First-principles data

## SrAgIn2 (R-3m)
DFT (PBEsol) results
B0: 41 GPa

## ordered In0.375Al0.625P0.75Sb0.25 (Cm), neutral P vacancy (V_{P}) (site 1 of 6), cell size N_atoms = 48
DFT (PBEsol) results
mean density of states in a window of roughly ±0.4 eV centred on EF: 0.114 states/eV per atom

## V6Cr7 (R-3m), Zr on the vanadium site (Zr_{V}) (15-fold site), 1 out of 24
HISS results
mean density of states in a window of roughly ±0.4 eV centred on EF: 0.510 states/eV per atom

## V2Pd3 (I4/mmm)
r2SCAN meta-GGA results
volume: 14.1 Å³ per atom

## CaPbTi2O6 (Amm2), neutral O vacancy (V_{O}) (site 3 of 4), 30-atom cell, chemical potentials of the pure elements
SCAN+rVV10 results
remark: doubtful: it includes the strain energy of another functional's geometry
defect formation energy: 5.72 eV

## PdCu8(100) surface (I4/mmm), 7.6 Å thick film
HISS results
mean density of states in a window of roughly ±0.2 eV centred on EF: 0.238 states/eV per atom

## tetragonal YNbO4, Mn on the Nb site (Mn_{Nb}), 1 out of 10
MS0 results
total magnetization of the cell: 2 Bohr magnetons
largest single-site spin moment (m_max): 1.576 Bohr magnetons

## MgZn6O7 (R3m), neutral Zn vacancy (V_{Zn}) (site 1 of 6), 42-atom cell, chemical potentials of the pure elements
r²SCAN+D3(BJ) results
remark: doubtful: it includes the strain energy of another functional's geometry
defect formation energy: 6.17 eV

## Fe2Pd3Ni(100) surface (C2/m), 7.9 Å thick film
HSE06 hybrid DFT results
workfunction: 4.14 eV

## HfTe4 (P4/mcc)
vdW-DF-cx results
mean density of states in a window of roughly ±0.2 eV centred on EF: 0.227 states/eV per atom

## TiMo3Ga2C2 (P3m1), neutral antisite Ga on the Mo sublattice (Ga_{Mo}) (site 3 of 3), cell size N_atoms = 32
DFT-LDA results
mean density of states in a window of roughly ±0.4 eV centred on EF: 0.496 states/eV per atom

## Ti3CN2 (P4/nmm)
r2SCAN meta-GGA results
lattice parameter along the a axis: 3.013 Å
c: 12.81 Å